First-principles data

the gas-phase reaction CH3CH2SH + Si(OCH3)(OSiH3)3 → Si(OH)(OSiH3)3 + CH3CH2SCH3 (second reactant: a molecular model of a methoxy group; surface modeled: silica) was studied in ωB97X-D3(BJ), where its molar reaction entropy ΔrS at T = 298 K and p = 1 bar equals -0.1 J/(mol K) and its ΣZPE(products) − ΣZPE(reactants) equals 2.5 kJ/mol.
the gas-phase ligand exchange RhCl(PF3)2 + Zn(C2H5)2 → Rh(C2H5)(PF3)2 + Zn(C2H5)Cl was studied in ωB97X-D3(BJ), where its molar reaction entropy ΔrS at T = 298 K and p = 1 bar equals -18.6 J/(mol K) and its ΣZPE(products) − ΣZPE(reactants) equals -0.8 kJ/mol.
Within ωB97X-D3(BJ), the gas-phase ligand exchange MoBr4 + BH3 → MoHBr3 + BH2Br is found to have a molar reaction entropy ΔrS at T = 298 K and p = 1 bar of 33.8 J/(mol K) and a ΣZPE(products) − ΣZPE(reactants) of 0.8 kJ/mol.
Within ωB97X-D3(BJ), the gas-phase reaction MoH2Cp2 + SiF(OSiH3)3 → MoHCp2F + SiH(OSiH3)3 (second reactant: a molecular model of a fluoride; surface modeled: silica) is found to have a molar reaction entropy ΔrS at T = 298 K and p = 1 bar of 3.2 J/(mol K) and a ΣZPE(products) − ΣZPE(reactants) of 1.3 kJ/mol.
the gas-phase oxidative addition Mo(CH2CHCH2)Cp(CO) + SiH2Cl2 → Mo(CH2CHCH2)(SiH2Cl)CpCl(CO) was studied in ωB97X-D3(BJ), where its molar reaction entropy ΔrS at T = 298 K and p = 1 bar equals -194.1 J/(mol K) and its ΣZPE(products) − ΣZPE(reactants) equals 10.7 kJ/mol.
Within ωB97X-D3(BJ), the gas-phase oxygen transfer RhCp + N2O → RhOCp + N2 is found to have a molar reaction entropy ΔrS at T = 298 K and p = 1 bar of 2.3 J/(mol K) and a ΣZPE(products) − ΣZPE(reactants) of -3.1 kJ/mol.
Within ωB97X-D3(BJ), the gas-phase protolysis Hf(N(CH3)2)4 + HCl → Hf(N(CH3)2)3Cl + HN(CH3)2 is found to have a molar reaction entropy ΔrS at T = 298 K and p = 1 bar of 16.7 J/(mol K) and a ΣZPE(products) − ΣZPE(reactants) of 17.7 kJ/mol.
Within ωB97X-D3(BJ), the gas-phase formation of ZrCl3I and HCl from ZrCl4 and HI by protonolysis is found to have a molar reaction entropy ΔrS at T = 298 K and p = 1 bar of 7.2 J/(mol K) and a ΣZPE(products) − ΣZPE(reactants) of 2.2 kJ/mol.